Crystal & Method & Remark & Result \\
\hline
single aluminum adatom on suspended monolayer MoS2 (1H polytype) without defects & rev-vdW-DF2 on r2SCAN+rVV10 geometries & the same calculation in r2SCAN+rVV10 missed its lab check & binding energy (at its deepest site, against the free atom, positive if bound) 1.50 eV; energy relative to the free atom (at the transition state for passing through) 2.31 eV \\
one Re atom on free-standing monolayer 1H-WSe2 with two Se vacancies, one in each face and as close as they can be & r2SCAN+rVV10 & this method missed its lab check; a second code binds it more weakly & binding energy (at its deepest site, against the free atom, positive if bound) 4.57 eV; energy relative to the free atom (at the transition state for passing through) -3.24 eV \\
1H-WSe2 monolayer, free-standing, with two side-by-side Se vacancies in the upper Se plane and one K atom & rev-vdW-DF2 on r2SCAN+rVV10 geometries & the same calculation in r2SCAN+rVV10 missed its lab check & binding energy (at its deepest site, against the free atom, positive if bound) 2.15 eV; energy relative to the free atom (at the transition state for passing through) 5.68 eV; energy relative to an adatom on the pristine sheet (at its deepest site) -1.26 eV; energy relative to an adatom on the pristine sheet (at the transition state for passing through) 6.57 eV \\
one vanadium atom on a free-standing, defect-free graphene sheet & RPBE on r2SCAN+rVV10 geometries & the same calculation in r2SCAN+rVV10 missed its lab check & binding energy (at its deepest site, against the free atom, positive if bound) 0.66 eV; energy relative to the free atom (at the transition state for passing through) 5.41 eV \\